Simulation summary

| Crystal | Symmetry | Case | Functional | Remark | Initial-state O 1s binding-energy shift from the perfect crystal (mean over 2 atoms 2.9 Å from the defect's centre, the higher in value of 2 sorts there) [eV] | Initial-state O 1s binding-energy shift from the perfect crystal (one atom 3.3 Å from the defect's centre, the lower in value of 2 sorts there) [eV] | Initial-state O 1s binding-energy shift from the perfect crystal (one atom 3.3 Å from the defect's centre, the higher in value of 2 sorts there) [eV] | Initial-state O 1s binding-energy shift from the perfect crystal (one atom 3.5 Å from the defect's centre) [eV] |
|---|---|---|---|---|---|---|---|---|
| ordered Hf0.5Zr0.5O2 | Pc | Ta–H defect pair (Ta(Hf)–H(i)), polar orthorhombic, layer-by-layer Hf/Zr ordering on (001), defect charge 0 | r2SCAN | such values missed their lab check | 0.05 | 0.02 | 0.17 | 0.10 |